Computed values

r²SCAN run on IrNiSrZn (R3m), (11-20)-oriented surface, 6.3 Å thick finished: density of states within about 0.2 eV of the Fermi energy = 0.821 states/eV per atom
HSE06 run on BrS5Sn3Te2Zr (Cm), near pair (remark: doubtful: it includes the strain energy of another functional's geometry) finished: pairwise interaction energy ΔE_int (positive = repulsive) = -0.110 eV
HSE06 run on CuPd8 (I4/mmm), (110)-oriented surface, 5.8 Å thick finished: density of states within about 0.2 eV of the Fermi energy = 0.597 states/eV per atom
PBEsol run on CaPt2SiZn (P4/nmm), neutral Si vacancy, 30-atom host supercell, chemical potentials taken from the elemental phases finished: defect formation energy = 2.19 eV
rVV10 run on ClCuSeTe (P21/c), 2D sheet, thickness of 3 layers finished: energy of cleavage = 0.43 J m⁻²
r²SCAN run on Co3MoW2 (Pmm2), (110)-oriented surface, 6.4 Å thick finished: mean nearest-neighbour distance = 2.474 Å, z_max − z_min of the slab's atomic positions = 4.260 Å, min. internuclear distance = 2.427 Å
PBEsol run on AlAu4Pd (Amm2), (010)-oriented surface, 8.0 Å thick finished: E_vac − E_F = 4.92 eV
PBEsol+DMFT run on Nb2Si6W (C222), Al atom occupying a Si lattice site (next to 2 Nb, 9 Si and 3 W), 16.7% Al doping finished: maximum long-time d-shell magnetic moment in the paramagnetic phase = 0.076 μB, largest instantaneous d-electron local moment = 1.716 μB